Simulation summary

With HSE06 hybrid DFT, we obtain for O₁₂W₃Y₂ in P2₁3, cubic a calculated bandgap energy of 6.30 eV. Calculations on BNaO₅Te in Pna2₁, orthorhombic with r2SCAN meta-GGA yield a bulk elastic modulus of 116 GPa.